Simulation summary

At the r2SCAN+rVV10 shifted to the HSE06 gap level, KLiIn2Br8 (I-4m2) shows an energy at which direct absorption first reaches 1 per micrometre of 3.94 eV, a calculated energy difference ΔE (absorption onset minus band gap) of 0.03 eV, an energy at which direct absorption first reaches 10 per micrometre of 4.53 eV, a direct optical absorption coefficient α at λ = 589 nm of 0.00 per μm and an ideal solar cell efficiency for a 0.5 μm thick absorber with direct absorption only of 0.1 %.
According to r2SCAN+U shifted to the HSE06 gap, CoAcF6 (C2/m) has an energy at which direct absorption first reaches 1 per micrometre of 4.30 eV, a calculated energy difference ΔE (absorption onset minus band gap) of 0.09 eV, an energy at which direct absorption first reaches 10 per micrometre of 5.01 eV, a direct optical absorption coefficient α at λ = 589 nm of 0.00 per μm and an ideal solar cell efficiency for a 0.5 μm thick absorber with direct absorption only of 0.0 %.
According to r2SCAN+U shifted to the HSE06 gap, alluaudite-type NaMn3H2P3O12 has an energy at which direct absorption first reaches 1 per micrometre of 6.10 eV, a calculated energy difference ΔE (absorption onset minus band gap) of 1.18 eV, an energy at which direct absorption first reaches 10 per micrometre of 7.67 eV, a direct optical absorption coefficient α at λ = 589 nm of 0.00 per μm and an ideal solar cell efficiency for a 0.5 μm thick absorber with direct absorption only of 0.0 %.
At the r2SCAN shifted to the HSE06 gap level, laurionite-type BaOHCl shows an energy at which direct absorption first reaches 1 per micrometre of 6.97 eV, a calculated energy difference ΔE (absorption onset minus band gap) of 0.36 eV, an energy at which direct absorption first reaches 10 per micrometre of 7.38 eV, a direct optical absorption coefficient α at λ = 589 nm of 0.00 per μm and an ideal solar cell efficiency for a 0.5 μm thick absorber with direct absorption only of 0.0 %.
At the r2SCAN+rVV10 shifted to the HSE06 gap level, C5H6Cl2HgI2N2 (P-1) shows an energy at which direct absorption first reaches 1 per micrometre of 4.22 eV, a calculated energy difference ΔE (absorption onset minus band gap) of 0.10 eV, an energy at which direct absorption first reaches 10 per micrometre of 4.32 eV, a direct optical absorption coefficient α at λ = 589 nm of 0.00 per μm and an ideal solar cell efficiency for a 0.5 μm thick absorber with direct absorption only of 0.0 %.
According to r2SCAN+rVV10 shifted to the HSE06 gap, C7H12Cl3NO4S (P-1) has an energy at which direct absorption first reaches 1 per micrometre of 4.00 eV, a calculated energy difference ΔE (absorption onset minus band gap) of 0.06 eV, an energy at which direct absorption first reaches 10 per micrometre of 4.68 eV, a direct optical absorption coefficient α at λ = 589 nm of 0.00 per μm and an ideal solar cell efficiency for a 0.5 μm thick absorber with direct absorption only of 0.0 %.
At the r2SCAN+rVV10 shifted to the HSE06 gap level, MnNa2Te2 (Ibam) shows an energy at which direct absorption first reaches 1 per micrometre of 3.04 eV, a calculated energy difference ΔE (absorption onset minus band gap) of 0.18 eV, an energy at which direct absorption first reaches 10 per micrometre of 3.16 eV, a direct optical absorption coefficient α at λ = 589 nm of 0.00 per μm and an ideal solar cell efficiency for a 0.5 μm thick absorber with direct absorption only of 3.9 %.
At the r2SCAN shifted to the HSE06 gap level, TaCu2TlS4 (Ama2) shows an energy at which direct absorption first reaches 1 per micrometre of 2.91 eV, a calculated energy difference ΔE (absorption onset minus band gap) of 0.16 eV, an energy at which direct absorption first reaches 10 per micrometre of 3.31 eV, a direct optical absorption coefficient α at λ = 589 nm of 0.00 per μm and an ideal solar cell efficiency for a 0.5 μm thick absorber with direct absorption only of 5.7 %.
According to r2SCAN shifted to the HSE06 gap, BaGd2Sc2O7 (P42/mnm) has an energy at which direct absorption first reaches 1 per micrometre of 5.55 eV, a calculated energy difference ΔE (absorption onset minus band gap) of 0.30 eV, an energy at which direct absorption first reaches 10 per micrometre of 6.04 eV, a direct optical absorption coefficient α at λ = 589 nm of 0.00 per μm and an ideal solar cell efficiency for a 0.5 μm thick absorber with direct absorption only of 0.0 %.
According to r2SCAN+rVV10 shifted to the HSE06 gap, ZrC5H5Br3 (P-1) has an energy at which direct absorption first reaches 1 per micrometre of 3.50 eV, a calculated energy difference ΔE (absorption onset minus band gap) of 0.15 eV, an energy at which direct absorption first reaches 10 per micrometre of 4.06 eV, a direct optical absorption coefficient α at λ = 589 nm of 0.00 per μm and an ideal solar cell efficiency for a 0.5 μm thick absorber with direct absorption only of 1.3 %.
At the r2SCAN+U+rVV10 shifted to the HSE06 gap level, FeKRbCl4 (P21) shows an energy at which direct absorption first reaches 1 per micrometre of 4.00 eV, a calculated energy difference ΔE (absorption onset minus band gap) of 0.32 eV, an energy at which direct absorption first reaches 10 per micrometre of 5.65 eV, a direct optical absorption coefficient α at λ = 589 nm of 0.00 per μm and an ideal solar cell efficiency for a 0.5 μm thick absorber with direct absorption only of 0.1 %.
According to r2SCAN+rVV10 shifted to the HSE06 gap, Cs2Ag2PbBr6 (C2/m) has an energy at which direct absorption first reaches 1 per micrometre of 3.10 eV, a calculated energy difference ΔE (absorption onset minus band gap) of 0.16 eV, an energy at which direct absorption first reaches 10 per micrometre of 3.60 eV, a direct optical absorption coefficient α at λ = 589 nm of 0.00 per μm and an ideal solar cell efficiency for a 0.5 μm thick absorber with direct absorption only of 3.2 %.
According to r2SCAN+rVV10 shifted to the HSE06 gap, C12H8B2Br2O2 (P21/c) has an energy at which direct absorption first reaches 1 per micrometre of 3.94 eV, a calculated energy difference ΔE (absorption onset minus band gap) of 0.48 eV, an energy at which direct absorption first reaches 10 per micrometre of 3.97 eV, a direct optical absorption coefficient α at λ = 589 nm of 0.00 per μm and an ideal solar cell efficiency for a 0.5 μm thick absorber with direct absorption only of 0.0 %.
At the r2SCAN shifted to the HSE06 gap level, AlLiNaF5 (C2/c) shows an energy at which direct absorption first reaches 1 per micrometre of 9.85 eV, a calculated energy difference ΔE (absorption onset minus band gap) of 0.43 eV, an energy at which direct absorption first reaches 10 per micrometre of 10.30 eV, a direct optical absorption coefficient α at λ = 589 nm of 0.00 per μm and an ideal solar cell efficiency for a 0.5 μm thick absorber with direct absorption only of 0.0 %.
At the r2SCAN+rVV10 shifted to the HSE06 gap level, TiC2N6H12F6 (C2/m) shows an energy at which direct absorption first reaches 1 per micrometre of 4.62 eV, a calculated energy difference ΔE (absorption onset minus band gap) of 0.23 eV, an energy at which direct absorption first reaches 10 per micrometre of 7.20 eV, a direct optical absorption coefficient α at λ = 589 nm of 0.00 per μm and an ideal solar cell efficiency for a 0.5 μm thick absorber with direct absorption only of 0.0 %.
According to r2SCAN+U shifted to the HSE06 gap, Na3NiCO7P (P21/m) has an energy at which direct absorption first reaches 1 per micrometre of 5.65 eV, a calculated energy difference ΔE (absorption onset minus band gap) of 0.02 eV, an energy at which direct absorption first reaches 10 per micrometre of 5.98 eV, a direct optical absorption coefficient α at λ = 589 nm of 0.00 per μm and an ideal solar cell efficiency for a 0.5 μm thick absorber with direct absorption only of 0.0 %.